Computed values

PBEsol predicts that the band of the Si-O stretch of OH bonded to Si (mixed with the bend of OH bonded to Si; motion of the slab's own bonds; the higher in wavenumber of 2 such; one mode per cell) at the reacting site before the step O-H* + O-SiCl3* → (O)2SiCl2* + HCl (earlier: SiCl4 binds at O-H and loses Cl as HCl) on a-SiO₂ surface at a coverage of 4.1 OH/nm² (cell area 1.5 nm²) (remark: one small patch, and a learned potential made the glass) has a mean length of the stretching bonds of 1.604 Å.
RPBE ΔSCF on r2SCAN+rVV10 geometries gives a surface Si atom (bonded to 3 Co and 2 Si, and to Br and Ti of the adsorbate; 0.1 Å below the adsorbate-free surface's top heavy atom; one of 2 alike) beside intact adsorbed TiBr4 on clean CoSi₂(111) with the surface stacking sequence Si/Co/Si (coverage = 0.91/nm2) (remark: its lab check passed, but had no case like this; partly dissociated, with a bond stretched by over 18%; at best metastable, as a reacted form is lower) a core-level Si 2p3/2 binding energy (from the Fermi level, calibrated to one measured line) of 99.39 eV and a core-level Si 2p3/2 binding-energy shift (relative to the substrate's own line) of -0.11 eV.
r2SCAN+rVV10 on rescaled rev-vdW-DF2 geometries gives a single scandium solute atom on a substitutional site 4.5 Å below the (111) surface of palladium (remark: the same calculation in rev-vdW-DF2 missed its lab check on pure metals) a substitution energy (Sc taken from solid Sc, Pd returned to solid Pd) of -3.94 eV.
r2SCAN gives an O atom (bonded to 2 In and 1 Zn; to 3 In and 1 Zn without the defect; 2.45 Å from the defect) at interstitial H (charge +1; as a hydroxyl; nearest metals In at 2.7 Å, Zn at 2.7 Å, In at 2.8 Å, In at 2.9 Å and In at 3.2 Å) in amorphous indium-zinc oxide (5:1 In:Zn) (remark: such values missed their lab check; a learned potential made the glass; includes a lasting rearrangement of the glass) a quadrupole coupling C_Q of ¹⁷O of 4.43 MHz and a field-gradient asymmetry η of 0.53.
Experimentally, SiC (4H, P63mc) has a defect level below the conduction band of 1.45 eV (for W, deep donor (+/0), approximate optical photoionization threshold, photo-induced absorption threshold). r2SCAN predicts that W replacing Si in 3C-SiC (F-43m, #216) (spin-polarized, total moment 1 μB at charge state +1 and 2 μB at charge state 0) (remark: this method missed its lab check) has a transition level above valence band (+1/0) of 1.38 eV and a transition level below conduction band (+1/0) of 0.34 eV.
r2SCAN+rVV10 predicts that a surface Ti atom (bonded to 6 O; 1.5 Å below the adsorbate-free surface's top heavy atom) beside intact adsorbed Hf(NMe2)4 on hydroxylated (001) surface of anatase TiO₂ with 4.7 terminal OH groups per nm² (coverage = 0.78/nm2) (remark: the real surface's full reconstruction is left out; at best metastable, as a reacted form is lower) has a shortest bond length Ti-O of 1.83 Å and a longest bond length Ti-O of 2.17 Å.
RPBE//rev-vdW-DF2 predicts that OH on Rh(111) in the presence of preadsorbed EtCp (1.9 ligands/nm²) (surface cell area 1.57 nm²) (remark: the same calculation in rev-vdW-DF2 missed its lab check on clean surfaces; the clean surface's cell may differ in width) has a change in adsorption energy from the clean surface (positive if weaker) of -0.01 eV.
ωB97M-V//ωB97X-D3(BJ) predicts that gaseous Hf(OMe)4(OMe2) (name: (dimethyl ether)tetramethoxohafnium) (remark: not checked against measurements) has a vertical ionization energy of 9.29 eV and an adiabatic ionization energy (the cation is rearranged) of 8.03 eV.
RPBE//rev-vdW-DF2 gives the reaction Ni(CH₂CHCH₂)₂* → Ni(CH₂CHCH₂)(CH₂CCH₂)* + H* on Ni-terminated δ-Ni₂Si(100) (axes b < a < c) precovered with 13.4 Si per nm² (surface cell area 1.05 nm²) (remark: the barrier may be far too high, as the path may not begin at the reactant's lowest pose; the surface itself rearranges; DFT didn't follow the whole path) an energy of the transition state relative to the gas-phase reactant of 0.25 eV.
DD-r2SCAN gives substitutional N in diamond (C) (spin-polarized, total moment 1 μB at charge state 0 and 0 μB at charge state -1) (remark: such values missed their lab check) a vertical emission energy if radiative (electron capture at charge 0) of 0.45 eV, a vertical photoionization energy (electron release from charge -1) of 1.10 eV, a vertical emission energy if radiative (hole capture at charge -1) of 4.49 eV and a vertical photoionization energy (hole release from charge 0) of 5.14 eV.
rev-vdW-DF2 gives an ordered monolayer of the thiol C11H24OS (R-SH → RS* + ½ H2, R = 11-hydroxyundecyl) on Pt(111) (clean surface) (molecules packed at 3.75 per nm², 1 to a cell) (remark: not checked against measurements) a reaction energy per molecule (from the uncoated surface and the gas, negative if favourable) of -2.56 eV, a reaction energy per area (from the uncoated surface and the gas, negative if favourable) of -9.6 eV/nm² and a work function of the uncoated surface of 5.97 eV.
r2SCAN ΔSCF on r2SCAN+rVV10 geometries predicts that a Cl atom (bonded to 2 Al of the surface) of the adsorbed product of the step TiCl4 → TiCl3* + Cl* on bare AlN(10-10) (coverage 1.08 per nm²) (remark: not checked against measurements; the product may have lower forms) has a core-level Cl 2p3/2 binding-energy shift (relative to Cl bonded to Ti in gaseous TiCl4) of -2.44 eV, an initial-state part of the Cl 2p3/2 shift (relative to Cl bonded to Ti in gaseous TiCl4) of -1.41 eV and a final-state (screening) part of the Cl 2p3/2 shift (relative to Cl bonded to Ti in gaseous TiCl4) of -1.03 eV.
HSE06 gives Fe replacing Mo in rhombohedral MoS₂ (remark: less sure for a partly filled d or f shell; a charge may not be stable; this method missed its lab check) a transition level below conduction band (-1/-3) of 0.20 eV.
r2SCAN+rVV10//rev-vdW-DF2 gives the reaction Ru(acac)3* + O* → Ru(CH3C(O)CHC(CH2)O)(acac)2* + OH* on Ru(10-15) precovered with 5.9 O per nm² (1.69 nm² cell, acac: acetylacetonate) (remark: the same calculation in rev-vdW-DF2 missed its lab check on clean surfaces' barriers; the layer rearranges into a higher form than its reference, and a lower one may exist; the search may have missed a lower arrangement of the layer) an activation barrier from the separately adsorbed reactants of 1.09 eV.
ωB97M-V/SMD//B3LYP-D4 gives the second intermediate in the aqueous oxidation of the Si-H bond of SiF3-H by peracetic acid with HF (3 further explicit waters, etchant at 1 mol/L, its parts already together, multistep oxidation; at this point: adduct) a Si-H Wiberg bond order (bond to the leaving group) of 0.76, an intrinsic atomic orbital charge on the central Si of 1.74 e, an intrinsic atomic orbital charge on the leaving H of -0.30 e and a Si-O Wiberg bond order (new bond) of 0.40.
ωB97X-D3(BJ) gives the gas-phase ligand exchange CrO2Cl2 + SiH2I2 → CrO2ClI + SiH2ClI an activation entropy at 298 K and 1 bar (from separated reactants, singlet path) of -178.8 J/(mol K) and a zero-point contribution to the activation enthalpy (from separated reactants, singlet path) of 2.6 kJ/mol.
HSE06 predicts that a Ge vacancy near the GeO₂/Ge(001) interface (7.9 Å from interface 1 into the Ge, bonded to 4 Ge atoms) (remark: one site in one model; this method missed its lab check) has an isotropic Ge-73 hyperfine coupling of the atom with the most spin (charge state -1) of -132.8 MHz.
DLPNO-CCSD(T)/CBS//B3LYP-D4 plus ωB97M-V/SMD solvation gives the aqueous cleavage of the Ge-O bond of GeH2(SiH3)-OH (a cluster model of SiGe) by F⁻ (3 further explicit waters, etchant at 1 mol/L, associative path) (remark: this method missed its lab check; no saddle was found, so a constrained structure stands in for it) a Gibbs energy of the first transition state relative to the separated reactants (Ge-F forms, 25 °C) of 71.4 kJ/mol and a Gibbs energy of the second transition state relative to the separated reactants (Ge-O breaks and H transfer, 25 °C) of 92.8 kJ/mol.
PBEsol gives cubic Fe (Im-3m, #229) (shear plane (110), shear direction [001], remaining stresses zero) (remark: functionals differ widely for this metal; past the first instability in PBEsol) a true shear stress (at 24.5% shear strain) of 19.6 GPa, a true shear stress (at 28% shear strain) of 20.0 GPa, a true shear stress (at 31.5% shear strain) of 19.6 GPa and a true shear stress (at 35% shear strain) of 18.6 GPa.
PBEsol on r2SCAN geometries predicts that a single interstitial In atom in a-Ta₂N (largest-void insertion with ionic relaxation, mean of the per-site values) (remark: not checked against measurements; a learned potential made the glass) has a solution energy (against bulk In) of 1.27 eV.
transition-state theory with Eckart tunneling on r2SCAN-D4//ωB97X-D3(BJ) gives the gas-phase insertion CuI + SiF2 → Cu(SiF2I) (remark: the same calculation in ωB97M-V missed its lab check on rates; in ωB97M-V at 300 °C it's limited by collisions, so only an upper bound; part of the path wasn't followed, so the barrier may be higher; overstated, as the saddle lies below the reactants; may be far slower at low pressure) a log10 of the rate constant in cm³ molecule⁻¹ s⁻¹ (100 °C, high-pressure limit) of -9.5, a log10 of the rate constant in cm³ molecule⁻¹ s⁻¹ (200 °C, high-pressure limit) of -9.4, a log10 of the rate constant in cm³ molecule⁻¹ s⁻¹ (300 °C, high-pressure limit) of -9.4 and a log10 of the rate constant in cm³ molecule⁻¹ s⁻¹ (400 °C, high-pressure limit) of -9.4.
HSE06 predicts that a complex of Sn replacing Ga and O replacing As in GaAs (charge +1, spin 1/2, about C3v symmetry, nucleus: As with 4 Ga at 2.45 to 2.46 Å, 6.26 Å from the atom with the most spin, mean of 3 alike) (remark: this charge is never the stable one) has a quadrupole coupling eQVzz/h of ⁷⁵As of 7.52 MHz, a field-gradient asymmetry η of 0.25, a net spin on the atom (in its Voronoi cell) of 0.021 electrons, a net s spin on the atom (in its PAW sphere) of 0.001 electrons and a net p spin on the atom (in its PAW sphere) of 0.011 electrons.
DD-RSH-CAM predicts that Ta in an interstitial position in rhombohedral Bi₂Te₃ (R-3m, #166) (remark: a lower state may be missing; spin-orbit coupling matters here, and is left out; less sure for a partly filled d or f shell; a charge may not be stable; this method missed its lab check) has a transition level above valence band (+4/+3) of 0.13 eV, a transition level below conduction band (+4/+3) of 0.56 eV, a transition level above valence band (+3/+2) of 0.45 eV, a transition level below conduction band (+3/+2) of 0.24 eV, a transition level above valence band (+2/+1) of 0.68 eV and a transition level below conduction band (+2/+1) of 0.02 eV.
PBEsol ΔSCF on r2SCAN+rVV10 geometries predicts that an Al atom (bonded to 3 C, and to F of the surface) of intact adsorbed AlMe3 on F–Si(100)(2×1) with one Si–F bond per dimer atom (coverage = 0.85/nm2) (remark: its lab check passed, but had no case like this; its calibration, in a metal, may not carry over; at best metastable, as a reacted form is lower) has a core-level Al 2p3/2 binding energy (from the vacuum level of the adsorbate-free surface, calibrated to one measured line) of 78.01 eV.
PBEsol on r2SCAN+rVV10 geometries gives an MFM capacitor at 0 V (ferroelectric: Pca21 Hf₀.₅Zr₀.₅O₂ (111), both electrodes: Rh (111)) (6 cation planes thick, ordered alloy, fcc Rh strained to fit the film, abrupt single-domain model, polarization counted from cubic fluorite, with 1/2 F added for each outermost cation at its top interface, polarized away from the top interface) (remark: not checked against measurements) an out-of-plane electric field in the film (negative if it opposes the polarization) of 0.5 MV/cm.
rev-vdW-DF2 gives the reaction Hf(N(CH3)2)3(Cp)* → Hf(N(CH3)2)2(Cp)* + N(CH3)2* on Si-terminated HfSi(210) (axes b < c < a) (remark: DFT didn't follow the whole path) a Hf-N distance in the transition state (breaking bond) of 3.20 Å, a magnitude of the transition state's imaginary frequency (rigid slab) of 57 cm-1, a net Bader charge on the adsorbate in the transition state of -0.28 e and a zero-point correction to the forward barrier of 0.02 eV.
HISS + one-dimensional multiphonon theory with HSE06 coupling predicts that Mn replacing Y in cubic Y₂O₃ (Ia-3, #206) (6-fold O-coordinated Y site, mean distance 2.28 Å, total magnetic moment 4 μB for q = 0 and 5 μB for q = -1) (remark: other routes probably dominate; depends on where the coupling is taken; such values missed their lab check badly, and real capture can be far faster) has a direct multiphonon capture cross-section at 300 K (electron capture at charge 0) of 5.9e-21 cm².
a mean-field microkinetic model on RPBE//rev-vdW-DF2 (worse than guessing on published processes) gives Mo-on-Mo(321) thermal ALD with a Mo(EtPh)2 dose ahead of each HCOOH dose (doses: 10 Pa for 2 s then 100 Pa for 10 s, with 5 s purges, PhEt: ethylbenzene) (remark: this model missed its lab check; every site acts as a step edge in the model; the precursor already loosens a ligand as it lands; the model has no sink for the precursor's carbon, so any that stays limits growth; saturation is unsure, as dense layers rebuild the surface; no growth of Mo, with solid C favoured; that may be false, as this functional puts deposition too far uphill; a gap in growth may be false, as a full layer can jam in the model) a net Mo growth per cycle (100 °C) of 0.00 atoms/nm² and a net Mo growth per cycle (200 °C) of 0.00 atoms/nm².
RPBE on rescaled r2SCAN geometries gives an isolated 2.94 nm thick (110) slab of tetragonal MoSi₂ (I4/mmm, #139) (thickness: 13 atomic layers, adsorbate: O (ordered, top side only), coverage: 5.6 atoms/nm²) a density of states at the Fermi level (per atom of the conductor) of 0.182 states/(eV atom).
HSE06 on r2SCAN geometries gives an O atom (bonded to 1 In, 1 Ga and 1 Zn; 3.24 Å from the defect) at an O vacancy with one H 2.7 Å away (charge -1; as H on metal; the missing O was bonded to 1 In, 1 Ga and 1 Zn; the metals nearest to the vacant site are Zn at 1.8 Å, In at 1.8 Å, In at 2.8 Å, In at 2.9 Å and Ga at 3.1 Å) in amorphous In-Ga-Zn oxide (In:Ga:Zn = 4:2:3) (remark: such values missed their lab check; a learned potential made the glass; metals trap two of the electrons, and in HSE06 such forms are almost never as stable as charge +1) a quadrupole coupling C_Q of ¹⁷O of 4.15 MHz.
B3LYP-D4/C-PCM predicts that the second intermediate in the aqueous cleavage of the Sn-O bond of Sn(OH)3-OZn(OH)(H2O)2 (a cluster model of an oxide of In, Ga, Zn or Sn, such as IGZO or ITO) by H2O2 (keeping its O-O bond) (3 further explicit waters, etchant at 1 mol/L, a path on which the metal first binds the new group; at this point: with the bond whole and a new group other than water on the metal) has a Sn-O distance (bond to the leaving group) of 2.140 Å.
rev-vdW-DF2 predicts that an ordered monolayer of the phosphonic acid C11H23O3P (R-PO(OH)2 → RPO3H* + ½ H2, R = undec-10-enyl) on Ag(111) (clean surface) (molecules packed at 3.47 per nm², 1 to a cell) (remark: not checked against measurements) has a reaction energy per molecule (from the uncoated surface and the gas, negative if favourable) of -1.88 eV, a reaction energy per area (from the uncoated surface and the gas, negative if favourable) of -6.5 eV/nm² and a work function of the uncoated surface of 4.81 eV.